| Compound | System | Functional | Remark | Change in specific resistance relative to the clean grain boundary [fΩ m²] | Specific resistance [fΩ m²] | Mean probability of electron backscattering at the interface [%] | Landauer G/A [×10¹⁵ S/m²] |
|---|---|---|---|---|---|---|---|
| fcc Al Σ3(111)[1-10] symmetric tilt GB (coherent twin) with F solute | substituting for Al, 2.89 solute atoms per nm² | PBEsol + Landauer transport | the same calculation in r2SCAN missed its lab check on pure metals' clean boundaries; the solute hardly binds there; the solute's site lies off the boundary plane; may not be converged | 0.168 | 0.299 | 30.6 | 1.021 |
| substitutional Ti on the Al sublattice at the Σ11 (113)[1-10] symmetric tilt boundary in L12 Al3Sc | 1.81 solute atoms per nm² | r2SCAN + Landauer transport | this method missed its lab check on pure metals' clean boundaries; the functionals differ widely on the added resistance; what a magnetic solute adds depends strongly on the functional; the functionals differ on the solute's moment; may not be converged | -0.22 | 1.52 | 46.5 | 0.3064 |
| fcc Ir Σ3(111)[1-10] symmetric tilt GB (coherent twin) with W solute | substituting for Ir, 1.3 solute atoms per nm² | LAK + Landauer transport | the same calculation in r2SCAN missed its lab check on pure metals' clean boundaries; may not be converged | 0.0789 | 0.178 | 24.9 | 1.397 |
| Ta substituting for Cu at the Σ5 (310)[001] symmetric tilt grain boundary in θ-CuAl2 | 1.1 solute atoms per nm² | r2SCAN + Landauer transport | this method missed its lab check on pure metals' clean boundaries; may include another fault beside the boundary; a lower, rearranged form isn't counted; may not be converged | 0.286 | 0.789 | 42.2 | 0.5351 |
| Ta at the Σ5 (310)[001] symmetric tilt grain boundary in bcc W | substituting for W, 3.15 solute atoms per nm² | PBEsol + Landauer transport | the same calculation in r2SCAN missed its lab check on pure metals' clean boundaries; may not be converged | 0.090 | 1.12 | 51.6 | 0.4607 |
| F solute at the (11-24)[1-100] STGB in hcp Ru | substituting for Ru, 1.55 solute atoms per nm² | PBEsol + Landauer transport | the same calculation in r2SCAN missed its lab check on pure metals' clean boundaries; may not be converged | 0.032 | 0.773 | 57.6 | 0.7447 |
| substitutional Ti (Si site) at the (011) twin boundary of NiSi in the MnP structure | 1.51 solute atoms per nm² | LAK + Landauer transport | the same calculation in r2SCAN missed its lab check on pure metals' clean boundaries; the solute hardly binds there; the solute's site lies off the boundary plane; may not be converged | 0.050 | 1.93 | 51.9 | 0.2689 |
| F at the Σ17 (410)[001] symmetric tilt CSL boundary in fcc Cu | substituting for Cu, 3.79 solute atoms per nm² | LAK + Landauer transport | the same calculation in r2SCAN missed its lab check on pure metals' clean boundaries; the solute changed the boundary's structure; may not be converged | 0.38 | 0.513 | 36.8 | 0.7166 |
| W on Ti sites of the (131) twin boundary in the C54 polymorph of TiSi2 | 2.74 solute atoms per nm², with a the shortest axis and c the longest | PBEsol + Landauer transport | the same calculation in r2SCAN missed its lab check on pure metals' clean boundaries; the solute hardly binds there; the solute's site lies off the boundary plane; may not be converged | 0.6 | 2.52 | 61.1 | 0.2423 |
| substitutional P on the Al site at the Σ7(321)[-111] symmetric tilt grain boundary in CsCl-type RuAl | 1.0 solute atoms per nm² | PBEsol + Landauer transport | the same calculation in r2SCAN missed its lab check on pure metals' clean boundaries; may not be converged | -0.060 | 1.01 | 58.0 | 0.5736 |
| Si-substituted Σ5 (210)[001] STGB (Al site) of CsCl-type NiAl | 5.45 solute atoms per nm² | PBEsol + Landauer transport | the same calculation in r2SCAN missed its lab check on pure metals' clean boundaries; may not be converged | 0.129 | 0.912 | 48.2 | 0.5290 |
| F at the Σ = 9 (114)[1-10] symmetric tilt grain boundary in fcc Rh | substituting for Rh, 3.26 solute atoms per nm² | PBEsol + Landauer transport | the same calculation in r2SCAN missed its lab check on pure metals' clean boundaries; the solute changed the boundary's structure; may not be converged | 0.087 | 0.505 | 54.4 | 1.075 |
| Mn substituted on the Co site at the CoSi2 (fluorite) Σ9 (221)[1-10] symmetric tilt boundary | 2.36 solute atoms per nm² | LDA + Landauer transport | the same calculation in r2SCAN missed its lab check on pure metals' clean boundaries; a lower, rearranged form isn't counted; what a magnetic solute adds depends strongly on the functional; the functionals differ on the solute's moment; may not be converged | -0.34 | 1.54 | 55.9 | 0.3634 |
| Zn at the Σ13 (431)[-111] symmetric tilt grain boundary in bcc Mo | substituting for Mo, 3.95 solute atoms per nm² | LAK + Landauer transport | the same calculation in r2SCAN missed its lab check on pure metals' clean boundaries; may not be converged | 0.147 | 1.01 | 53.4 | 0.5293 |